MoC (space group P-6m2), tin diffusion via vacancies, Mo-site substitutional–vacancy pair, vacancy also on the Mo site by r²SCAN (remark: this method missed its lab check) => diffusion activation energy at constant vacancy concentration 2.58 eV
TiRu (space group Pm-3m), rhodium diffusion via vacancies, Ru-site substitutional–vacancy pair, vacancy also on the Ru site by RPBE on r²SCAN geometries (remark: the same calculation in r2SCAN missed its lab check; an upper bound) => diffusion activation energy at constant vacancy concentration 3.83 eV
Al3Nb (space group I4/mmm), zinc diffusion via vacancies, Al-site substitutional–vacancy pair, vacancy also on the Al site by RPBE on r²SCAN geometries (remark: the same calculation in r2SCAN missed its lab check) => diffusion activation energy at constant vacancy concentration 1.10 eV
AlIr (space group Pm-3m), titanium diffusion via vacancies, Ir-site substitutional–vacancy pair, vacancy also on the Ir site by PBEsol on r²SCAN geometries (remark: the same calculation in r2SCAN missed its lab check; an upper bound) => diffusion activation energy at constant vacancy concentration 4.75 eV
ZrB2 (space group P6/mmm), Pt migration by the vacancy mechanism, on Zr's site, paired with a vacancy of Zr by PBEsol on r²SCAN geometries (remark: the same calculation in r2SCAN missed its lab check; may not be converged with the cell's size; an upper bound) => diffusion activation energy at constant vacancy concentration 4.19 eV
Ti2AlN (space group P63/mmc), Fe migration by the vacancy mechanism, on Al's site, paired with a vacancy of Al by PBEsol on r²SCAN geometries (remark: the same calculation in r2SCAN missed its lab check) => diffusion activation energy at constant vacancy concentration 0.87 eV
TaSi2 (space group P6222), beryllium diffusion via vacancies, Si-site substitutional–vacancy pair, vacancy also on the Si site by RPBE on r²SCAN geometries (remark: the same calculation in r2SCAN missed its lab check) => diffusion activation energy at constant vacancy concentration 0.94 eV
MoN (space group Pnma), magnesium diffusion via vacancies, replacing molybdenum, paired with a molybdenum vacancy, with b < c < a by r²SCAN (remark: this method missed its lab check; the perfect host can distort, which makes this less sure; a structure wasn't relaxed in its final electronic state) => diffusion activation energy at constant vacancy concentration 2.53 eV
AlOs (space group Pm-3m), lithium diffusion via vacancies, Al-site substitutional–vacancy pair, vacancy also on the Al site by r²SCAN (remark: this method missed its lab check; a lower, disordered structure isn't counted; a lower path may be missing) => diffusion activation energy at constant vacancy concentration 3.11 eV
NbC (space group Fm-3m), tin diffusion via vacancies, Nb-site substitutional–vacancy pair, vacancy also on the Nb site by PBEsol on r²SCAN geometries (remark: the same calculation in r2SCAN missed its lab check; the ideal crystal is unstable in this method; an upper bound) => diffusion activation energy at constant vacancy concentration 5.01 eV
NbN (space group P-6m2), zinc diffusion via vacancies, Nb-site substitutional–vacancy pair, vacancy also on the Nb site by optB86b-vdW on r²SCAN geometries (remark: the same calculation in r2SCAN missed its lab check) => diffusion activation energy at constant vacancy concentration 1.93 eV
HfB2 (space group P6/mmm), tungsten diffusion via vacancies, Hf-site substitutional–vacancy pair, vacancy also on the Hf site by optB86b-vdW on r²SCAN geometries (remark: the same calculation in r2SCAN missed its lab check; may not be converged with the cell's size; a lower path may be missing) => diffusion activation energy at constant vacancy concentration 6.33 eV
ZrSi2 (space group Cmcm), osmium diffusion via vacancies, on Zr's site, paired with a Zr vacancy, axes c < a < b by r²SCAN (remark: this method missed its lab check; an upper bound) => diffusion activation energy at constant vacancy concentration 3.45 eV
Pd2Si (space group P-62m), nickel diffusion via vacancies, Pd-site substitutional–vacancy pair, vacancy also on the Pd site by RPBE on r²SCAN geometries (remark: the same calculation in r2SCAN missed its lab check) => diffusion activation energy at constant vacancy concentration 0.98 eV
Al3Ni2 (space group P-3m1), cobalt diffusion via vacancies, Al-site substitutional–vacancy pair, vacancy also on the Al site by PBEsol on r²SCAN geometries (remark: the same calculation in r2SCAN missed its lab check; an upper bound) => diffusion activation energy at constant vacancy concentration 0.68 eV
Ti2AlC (space group P63/mmc), Fe migration by the vacancy mechanism, on Al's site, paired with a vacancy of Al by r²SCAN (remark: this method missed its lab check) => diffusion activation energy at constant vacancy concentration 0.73 eV
Ru2Al3 (space group I4/mmm), W migration by the vacancy mechanism, on Ru's site, paired with a vacancy of Ru by r²SCAN (remark: this method missed its lab check; an upper bound) => diffusion activation energy at constant vacancy concentration 3.05 eV
TaN (space group P-62m), rhodium diffusion via vacancies, Ta-site substitutional–vacancy pair, vacancy also on the Ta site by optB86b-vdW on r²SCAN geometries (remark: the same calculation in r2SCAN missed its lab check; may not be converged with the cell's size) => diffusion activation energy at constant vacancy concentration 3.55 eV
Ni3Si (space group Pm-3m), Pt migration by the vacancy mechanism, on Ni's site, paired with a vacancy of Ni by PBEsol on r²SCAN geometries (remark: the same calculation in r2SCAN missed its lab check; an upper bound) => diffusion activation energy at constant vacancy concentration 1.06 eV
NbSi2 (space group P6222), bismuth diffusion via vacancies, Si-site substitutional–vacancy pair, vacancy also on the Si site by PBEsol on r²SCAN geometries (remark: the same calculation in r2SCAN missed its lab check) => diffusion activation energy at constant vacancy concentration 0.45 eV
ZrN (space group Fm-3m), magnesium diffusion via vacancies, Zr-site substitutional–vacancy pair, vacancy also on the Zr site by RPBE on r²SCAN geometries (remark: the same calculation in r2SCAN missed its lab check) => diffusion activation energy at constant vacancy concentration 3.81 eV
IrSi (space group Pnma), Na migration by the vacancy mechanism, on Si's site, paired with a vacancy of Si, axes b < a < c by optB86b-vdW on r²SCAN geometries (remark: the same calculation in r2SCAN missed its lab check; may not be converged with the cell's size; an upper bound) => diffusion activation energy at constant vacancy concentration 0.82 eV
MoP (space group P-6m2), hafnium diffusion via vacancies, Mo-site substitutional–vacancy pair, vacancy also on the Mo site by r²SCAN (remark: this method missed its lab check; a structure wasn't relaxed in its final electronic state; a saddle isn't fully relaxed) => diffusion activation energy at constant vacancy concentration 3.97 eV
NiSi2 (space group Fm-3m), ruthenium diffusion via vacancies, Ni-site substitutional–vacancy pair, vacancy also on the Ni site by PBEsol on r²SCAN geometries (remark: the same calculation in r2SCAN missed its lab check; an upper bound) => diffusion activation energy at constant vacancy concentration 3.98 eV